GGA-PBEsol predicts that CuCrO2 (cuprous chromite) (C2/m) (at 10 GPa) has a first-shell Cu bond distance (max.) of 1.820 Å and a relative change in volume ΔV/V0 of -6.374 %.
r²SCAN predicts that Cu4Al3 (C2/m) (-1% biaxial strain in the (001) plane) has a first-shell Cu bond distance (max.) of 2.711 Å and a lattice strain Δd/d0 of the (001) planes of 1.329 %.